Computed values

compound & space group & theory & formation energy [eV per atom] \\
\hline
LiNiSiO4 & Pnma & r²SCAN+U & -2.14 \\